Calculated properties

| Formula | Case | Method | Remark | Result |
|---|---|---|---|---|
| amorphous In-Zn oxide (In:Zn = 1:5) | Zn atom (bonded to 4 O; 3.79 Å from the defect) at an O vacancy holding one H (charge -1; as H on metal; the missing O was bonded to 4 Zn; nearest metals Zn at 1.7 Å, Zn at 1.8 Å, Zn at 1.9 Å, Zn at 2.1 Å and Zn at 3.2 Å) | DFT-r2SCAN | such values missed their lab check; a learned potential made the glass; it may ionize in a larger cell; metals trap two of the electrons, and in HSE06 such forms are almost never as stable as charge +1 | quadrupole coupling C_Q of ⁶⁷Zn -23.1 MHz; field-gradient asymmetry η 0.52 |
| gallium zinc oxide (amorphous, 1 Ga per 5 Zn) | Zn atom (with a share of the trapped electrons; neighbours O at 1.96 and 1.98 Å; nearest metal Zn at 2.35 Å; 3.87 Å from the defect) at interstitial H (charge -1; as a hydroxyl; nearest metals Zn at 2.4 Å, Zn at 2.5 Å, Zn at 2.6 Å, Zn at 2.6 Å and Zn at 2.8 Å) | HSE06 on r2SCAN geometries | such values missed their lab check; a learned potential made the glass; it may ionize in a larger cell; metals trap two of the electrons, and in HSE06 such forms are almost never as stable as charge +1; includes a lasting rearrangement of the glass | quadrupole coupling C_Q of ⁶⁷Zn 43.9 MHz; field-gradient asymmetry η 0.17 |
| gallium zinc oxide (amorphous, 1 Ga per 1 Zn) | Zn atom (bonded to 4 O at 1.94 to 2.01 Å), non-defective cell, melt-quench realization 7 | LAK on r2SCAN geometries | such values missed their lab check; a learned potential made the glass | quadrupole coupling C_Q of ⁶⁷Zn 11.5 MHz |
| amorphous mixed oxide of indium, gallium and zinc in the atomic proportions 1:2:1 | Zn atom (bonded to 5 O; 3.01 Å from the defect) at interstitial H (charge +1; as a hydroxyl; nearest metals Zn at 2.4 Å, Ga at 2.5 Å, In at 2.7 Å, Zn at 2.8 Å and Zn at 2.9 Å) | HSE06 on r2SCAN geometries | such values missed their lab check; a learned potential made the glass | quadrupole coupling C_Q of ⁶⁷Zn 28.4 MHz |
| amorphous mixed oxide of indium, gallium and zinc in the atomic proportions 3:1:1 | Zn atom (bonded to 4 O; 3.88 Å from the defect) at an O vacancy (charge 0; the missing O was bonded to 2 In and 1 Ga; nearest metals In at 1.6 Å, Ga at 1.7 Å, In at 2.2 Å, In at 3.1 Å and Zn at 3.5 Å) | DFT-r2SCAN | such values missed their lab check; a learned potential made the glass | quadrupole coupling C_Q of ⁶⁷Zn 22.0 MHz; field-gradient asymmetry η 0.63 |
| gallium zinc oxide (amorphous, 1 Ga per 2 Zn) | Zn atom (bonded to 4 O; 3.61 Å from the defect) at an O vacancy holding two H (charge +2; as one H on metal and a hydroxyl; the missing O was bonded to 2 Ga and 1 Zn; nearest metals Ga at 1.9 Å, Ga at 1.9 Å, Ga at 2.9 Å, Zn at 3.0 Å and Zn at 3.3 Å) | LAK on r2SCAN geometries | such values missed their lab check; a learned potential made the glass | quadrupole coupling C_Q of ⁶⁷Zn 19.5 MHz |
| amorphous In-Ga-Zn oxide (In:Ga:Zn = 1:3:6) | Zn atom (bonded to 4 O; 3.34 Å from the defect) at an O vacancy (charge +2; the missing O was bonded to 1 Ga and 2 Zn; nearest metals Zn at 2.3 Å, Zn at 2.4 Å, Zn at 2.9 Å, Ga at 3.0 Å and Ga at 3.1 Å) | DFT-r2SCAN | such values missed their lab check; a learned potential made the glass; includes a lasting rearrangement of the glass; the sign means little, as η is near 1 | quadrupole coupling C_Q of ⁶⁷Zn -10.2 MHz; field-gradient asymmetry η 0.98 |
| amorphous mixed oxide of indium, gallium and zinc in the atomic proportions 2:1:3 | Zn atom (bonded to 4 O at 1.88 to 2.23 Å), non-defective cell, melt-quench realization 4 | LAK on r2SCAN geometries | such values missed their lab check; a learned potential made the glass | quadrupole coupling C_Q of ⁶⁷Zn 28.7 MHz |
| amorphous In-Zn oxide (In:Zn = 1:2) | Zn atom (bonded to 4 O; 3.30 Å from the defect) at interstitial H (charge -1; as H on metal; nearest metals Zn at 1.6 Å, Zn at 1.8 Å, Zn at 2.5 Å, In at 2.9 Å and Zn at 3.3 Å) | LAK on r2SCAN geometries | such values missed their lab check; a learned potential made the glass; usually not the lowest form at this charge | quadrupole coupling C_Q of ⁶⁷Zn -13.5 MHz |
| indium zinc oxide (amorphous, 1 In per 3 Zn) | Zn atom (bonded to 5 O; to 4 O without the defect; 2.28 Å from the defect) at an O vacancy (charge +2; the missing O was bonded to 3 In and 1 Zn; nearest metals In at 2.0 Å, Zn at 2.3 Å, In at 2.4 Å, In at 2.7 Å and In at 3.5 Å) | DFT-r2SCAN | such values missed their lab check; a learned potential made the glass; includes a lasting rearrangement of the glass | quadrupole coupling C_Q of ⁶⁷Zn 10.5 MHz; field-gradient asymmetry η 0.69 |
| amorphous mixed oxide of indium, gallium and zinc in the atomic proportions 1:4:1 | Zn atom (bonded to 4 O at 1.89 to 2.22 Å), non-defective cell, melt-quench realization 5 | LAK on r2SCAN geometries | such values missed their lab check; a learned potential made the glass | quadrupole coupling C_Q of ⁶⁷Zn 42.7 MHz |
| gallium zinc oxide (amorphous, 2 Ga per 1 Zn) | Zn atom (bonded to 5 O; to 4 O without the defect; 3.95 Å from the defect) at an O vacancy (charge 0; the missing O was bonded to 2 Ga and 2 Zn; nearest metals Ga at 1.6 Å, Ga at 1.8 Å, Zn at 2.5 Å, Zn at 2.6 Å and Zn at 2.8 Å) | DFT-r2SCAN | such values missed their lab check; a learned potential made the glass; the sign means little, as η is near 1 | quadrupole coupling C_Q of ⁶⁷Zn 20.0 MHz; field-gradient asymmetry η 0.98 |
| amorphous mixed oxide of indium, gallium and zinc in the atomic proportions 2:1:2 | Zn atom (bonded to 5 O at 1.95 to 2.32 Å), non-defective cell, melt-quench realization 7 | LAK on r2SCAN geometries | such values missed their lab check; a learned potential made the glass | quadrupole coupling C_Q of ⁶⁷Zn -11.0 MHz |
| amorphous mixed oxide of indium, gallium and zinc in the atomic proportions 3:2:1 | Zn atom (bonded to 3 O; to 4 O without the defect; 1.86 Å from the defect) at an O vacancy (charge 0; the missing O was bonded to 1 In, 1 Ga and 2 Zn; nearest metals In at 1.7 Å, Zn at 1.9 Å, Zn at 2.2 Å, Ga at 2.6 Å and In at 3.6 Å) | HSE06 on r2SCAN geometries | such values missed their lab check; a learned potential made the glass; includes a lasting rearrangement of the glass | quadrupole coupling C_Q of ⁶⁷Zn 19.7 MHz |
| amorphous mixed oxide of indium, gallium and zinc in the atomic proportions 5:1:3 | Zn atom (bonded to 4 O; 3.00 Å from the defect) at an O vacancy (charge +2; the missing O was bonded to 2 In and 2 Zn; nearest metals In at 2.1 Å, Zn at 2.4 Å, In at 2.6 Å, Zn at 2.8 Å and Zn at 2.8 Å) | LAK on r2SCAN geometries | such values missed their lab check; a learned potential made the glass; includes a lasting rearrangement of the glass | quadrupole coupling C_Q of ⁶⁷Zn -20.9 MHz |
| indium zinc oxide (amorphous, 5 In per 1 Zn) | Zn atom (with a share of the trapped electrons; neighbours O at 1.94, 1.96 and 2.06 Å; nearest metal In at 2.65 Å; 4.12 Å from the defect) at interstitial H (charge -1; as a hydroxyl; nearest metals In at 2.5 Å, In at 2.6 Å, In at 2.6 Å, In at 2.8 Å and In at 2.9 Å) | HSE06 on r2SCAN geometries | such values missed their lab check; a learned potential made the glass; it may ionize in a larger cell; metals trap two of the electrons, and in HSE06 such forms are almost never as stable as charge +1 | quadrupole coupling C_Q of ⁶⁷Zn -18.1 MHz; field-gradient asymmetry η 0.23 |